DFT results

compound  space group  system  theory  surface energy [J/m2]
orthorhombic ordered Sn0.5Ge0.5O2  Pmn21, no. 31  (100) surface, thickness t = 9.3 Å  MACE-MPA-0 (machine-learned potential)  1.48